r2SCAN with spin-orbit coupling run on Y4CoSc3W4O24 [P1] finished: spin splitting at the valence edge in r2SCAN = 18 meV, linear coefficient of the valence edge's spin splitting in r2SCAN = 0.08 eV Å, share of Rashba's pattern in the valence edge's spins in r2SCAN = 12 %, share of the valence edge's spins on one axis in r2SCAN = 90 %, overall share of the valence edge's spins on one axis in r2SCAN = 90 %
r2SCAN with spin-orbit coupling run on Se2W [#160] finished: spin splitting at the valence edge in r2SCAN = 0.000 meV, linear coefficient of the valence edge's spin splitting in r2SCAN = 0.00 eV Å, share of Rashba's pattern in the valence edge's spins in r2SCAN = 0.00 %, spin splitting at the conduction edge in r2SCAN = 182 meV, valley splitting of the valence edge in r2SCAN = 0.000 meV
r2SCAN with spin-orbit coupling run on B3BiO6 [#4] finished: spin splitting at the valence edge in r2SCAN = 30 meV, spin splitting at the conduction edge in r2SCAN = 407 meV, valley splitting of the valence edge in r2SCAN = 0.000 meV
r2SCAN with spin-orbit coupling run on PtS2 [Fd-3m] finished: spin splitting at the valence edge in r2SCAN = 0.000 meV, linear coefficient of the valence edge's spin splitting in r2SCAN = 0.00 eV Å, share of Rashba's pattern in the valence edge's spins in r2SCAN = 0.00 %, spin splitting at the conduction edge in r2SCAN = 0.000 meV, linear coefficient of the conduction edge's spin splitting in r2SCAN = 0.00 eV Å